## bare Mo(110) versus hydroxylated monoclinic ZrO2(-111), with 4.5 bridging OH per nm², initial uptake of bis(ethylbenzene)molybdenum with no inhibitor, precursor at 10 Pa
transition-state theory on rev-vdW-DF2//r2SCAN+rVV10 (no better than guessing on published processes) results
remark: this method missed its lab check on sticking probabilities; first steps on ideal surfaces, not a film's selectivity; the limits are for a further step that takes 1 s or no time; this approach missed its lab check on selectivity; uptake on Mo(110) may be too high; uptake on ZrO2 is rough
lower limit of log10 of the uptake rate on Mo(110) over that on ZrO2 (150 °C): 10.6
lower limit of log10 of the uptake rate on Mo(110) over that on ZrO2 (250 °C): 9.6
lower limit of log10 of the uptake rate on Mo(110) over that on ZrO2 (350 °C): 9.0
upper limit of log10 of the uptake rate on Mo(110) over that on ZrO2 (150 °C): 14.7
upper limit of log10 of the uptake rate on Mo(110) over that on ZrO2 (250 °C): 14.8
upper limit of log10 of the uptake rate on Mo(110) over that on ZrO2 (350 °C): 13.2